Computed values

| Crystal | Case | Method | Remark | Surface segregation energy from a substitutional site in bulk Cu, solute at its most stable site on either fracture surface (negative if bound) [eV] |
|---|---|---|---|---|
| Si at the Σ11 (113)[1-10] symmetric tilt grain boundary of fcc Cu | one solute atom per 0.85 nm² | DFT-r2SCAN | not checked against measurements | -0.47 |